Calculated properties

RPBE predicts that cubic Ba2SnTiO6 (Fm-3m) has a mean atomic volume of 14.2 Å^3/atom. GGA-PBEsol predicts that monoclinic KAgSb2S4 (C2) has a mean atomic volume of 26.0 Å^3/atom. GGA-PBEsol gives ScGaN2 (C2/m) an average high-frequency dielectric constant of 8.983 and a directionally averaged long-wavelength refractive index of 2.997. DFT-LDA predicts that a N substitutional on O (next to 2 Mg and 2 Ti) in orthorhombic MgZrTiO5 (Amm2) (dopant: N, 5%) has a cell spin magnetic moment of 1 Bohr magnetons and a largest atomic spin magnetic moment of 0.787 Bohr magnetons. DFT-LDA gives tetragonal YScN2(110) surface (P4/mmm) (11.8 Å slab) an electron work function of 3.55 eV. PBE+rVV10L predicts that In2PBr (Pmn21) (remark: doubtful: the gap is so narrow that the bands may be inverted) has a CBM effective mass of 0.29 m_e. GGA-PBEsol predicts that a neutral O vacancy (site 2 of 3) in trigonal Ba3TiFe2O9 (P-3m1) (30-atom host supercell) (remark: doubtful) has a cell spin magnetic moment of 15.99 Bohr magnetons and a largest atomic spin magnetic moment of 3.615 Bohr magnetons. GGA-PBE predicts that tetragonal Fe2CoPd (P4/mmm) has a second-order elastic constant C12 of 89.05 GPa, a second-order elastic constant C13 of 150.9 GPa, a second-order elastic constant C33 of 240.6 GPa, a second-order elastic constant C44 of 94.43 GPa and a largest atomic spin magnetic moment of 2.874 Bohr magnetons. PET-OMat-S (machine-learned potential) predicts that rhombohedral Mg2BeCd2Te5 (R3m) has a second-order elastic constant C44 of 12.36 GPa, a νH of 0.335, a longitudinal wave speed cL in a polycrystal of 3.435 km s⁻¹, a shear sound speed (polycrystalline) of 1.713 km s⁻¹ and a Debye temperature ΘD from the average sound velocity of 178.7 K. PBE+D3(BJ) predicts that a neutral Hf vacancy (site 1 of 3) in monoclinic Hf3NbS8 (P2/m) (24-atom simulation cell, with respect to the elemental phases) has a defect formation enthalpy ΔHf of 8.81 eV. GGA-PBE predicts that a neutral Ga vacancy in rhombohedral ordered Ga0.5Al1.5O3 (R3) (40-atom host supercell) has a cell spin magnetic moment of 3.001 Bohr magnetons and a largest atomic spin magnetic moment of 0.411 Bohr magnetons. GGA-PBE gives tetragonal ordered Sc0.25Ga0.25Al0.5N(110) surface (P4mm) (8.6 Å slab) a nearest-neighbor distance averaged over all atoms of 2.020 Å, a film thickness measured between the outermost atomic centers of 6.699 Å and a smallest interatomic separation of 1.924 Å. PET-OMat-S (machine-learned potential) predicts that tetragonal Li6VBr4Cl4 (I4/mmm) has a Debye temperature ΘD from the average sound velocity of 274.6 K. r²SCAN gives a Se substitutional on N (next to 4 Hf and 2 Nb) in cubic Hf3NbN4 (Pm-3m) (dopant: Se, 25%) a mean dopant-site bond length (CN = 6) of 2.967 Å and an atomic volume change ΔΩ/Ω0 of 44.01 %. PBE+D3 gives a two-dimensional structure of tetragonal silver monoiodide (2-layer-thick film) a CBM depth below vacuum of 3.79 eV. GGA-PBE predicts that orthorhombic ordered Ge0.5Si0.5O2(100) surface (Cmmm) (12.1 Å slab) has a CBM depth below vacuum of 5.20 eV. GGA-PBE predicts that the (11-20) surface of Al2AsSb (R3m) (8.5 Å film) has a CBM depth below vacuum of 4.13 eV. DFT-LDA gives rock-salt yttrium(III) nitride(110) surface (8.6 Å slab) an electron work function of 3.02 eV. GGA-PBEsol gives an Al substitutional on Zn (site 2 of 2) in triclinic ordered Cd0.5Zn0.5Te (P1) (1 out of 8) (remark: doubtful) a ΔE_sub of 0.98 eV. PET-MAD-S 1.6 (machine-learned potential) gives the (001) surface of B20 CoSi (P213) (8.9 Å film) an E_surf of 2.06 J/m². DFT-LDA predicts that monoclinic SbVSe4 (P2/m) has an average DOS within approximately ±0.2 eV of the Fermi level of 0.494 states/eV per atom and a largest atomic spin magnetic moment of 0.000 Bohr magnetons. r²SCAN predicts that orthorhombic PtNiSi2(010) surface (Pmn2_1) (16.2 Å slab) has an electron work function of 4.95 eV. PBE0@PBE gives monoclinic MoSTe (Cm) a calculated widest DOS gap near the Fermi level EF of 1.854 eV and a calculated highest occupied to lowest unoccupied eigenvalue gap of 1.854 eV. PBE0@PBE predicts that orthorhombic Si2P2O(010) surface (Cmc2_1) (12.7 Å slab) has a calculated bandgap energy of 2.47 eV.